Calculations on a Pd substitutional on Pt (site 2 of 8) in Pt₂GeSi [Pm] (on 1 of 16 sublattice sites) with PET-OMat-S (machine-learned potential) yield an energy of substitution of 0.07 eV. With DFT (PBE), we obtain for In substituting for Zn (next to 4 S) in Zn2SSe [P-4m2] (1 in 16) an energy of substitution of 1.54 eV. Calculations on a S substitutional on N (site 3 of 8) in Ge₃Si₃N₈ [Pm] (on 1 of 16 sublattice sites) with PBE+D3 (remark: doubtful: it includes the strain energy of another functional's geometry) yield an energy of substitution of 3.17 eV. With DFT (PBEsol), we obtain for a Pb substitutional on Ga in Al₂InGa₃Sb₆ [P31m] (on 1 of 9 sublattice sites) (remark: doubtful) an energy of substitution of 0.90 eV. With DFT (PBEsol), we obtain for a N substitutional on C (site 4 of 5) in GeC [P3m1] (on 1 of 20 sublattice sites) (remark: doubtful) an energy of substitution of 0.12 eV. With PET-OMat-S (machine-learned potential), we obtain for a Bi substitutional on Te in HfTe₂ [P3̄m1] (on 1 of 18 sublattice sites) (remark: doubtful: it includes the strain energy of another functional's geometry) an energy of substitution of 1.61 eV. Calculations on a Zn substitutional on Ag in Ag₂O [P4₂/nnm] (doped at 1 in 16, biaxially strained by -0.8% in the (001) plane) with DFT (PBE) (remark: doubtful: it relaxed to a cell whose proportions differ from the given one's by over 8%) yield an energy of substitution of -1.23 eV. With DFT (PBE), we obtain for a Sb substitutional on Mo in WMoS₃Se [P3m1] (on 1 of 4 sublattice sites) (remark: doubtful: it includes the strain energy of another functional's geometry) an energy of substitution of 5.71 eV. Calculations on S substituting for As (next to 3 Ga and 1 In) in InGa2Al2As5 [Cm] (1 in 15) with DFT-LDA (remark: doubtful: it includes the strain energy of another functional's geometry) yield an energy of substitution of 0.09 eV. With DFT (PBEsol), we obtain for a Ge substitutional on As (site 2 of 5) in Ga₄Al₂As₅Sb [P3m1] (on 1 of 15 sublattice sites) (remark: doubtful: it includes the strain energy of another functional's geometry) an energy of substitution of 1.29 eV. Calculations on a Mg substitutional on Li in Na₂LiSbO₄ [P6̄m2] (-1% biaxial strain in the (0001) plane (indexed on the ordered cell), 1 in 4) with PET-MAD-S 1.6+D3(BJ) (machine-learned potential) yield an energy of substitution of -2.41 eV. With DFT (PBE), we obtain for a Bi substitutional on Ge (site 2 of 7) in SiGe [Cm] (on 1 of 21 sublattice sites) an energy of substitution of 1.52 eV.